Computed values

## AlGaPSb [R3m, No. 160]
DFT (r2SCAN) results
harmonic average of the effective mass of holes over crystal directions: 0.169 m_e

## rutile TiO2 [P42/mnm], -1.6% uniaxial strain along [001]
DFT-PBE results
harmonic average of the effective mass of holes over crystal directions: 5.830 m_e
strain energy E_s: 3.296 meV/atom
uniaxial normal stress (compression negative): -6.224 GPa
lab value: unstrained TiO2 (anatase, I41/amd): hole mass = 0.8 m_e (298 K)

## Al₂ScP₂As [P6̄m2, No. 187]
PBE+D3(BJ) results
remark: doubtful: the gap is so narrow that the bands may be inverted
harmonic average of the effective mass of holes over crystal directions: 0.420 m_e

## ZrHfBa₂O₆ [P4/mmm, No. 123], at 4.5 GPa
DFT (LDA) results
remark: doubtful
harmonic average of the effective mass of holes over crystal directions: 1.149 m_e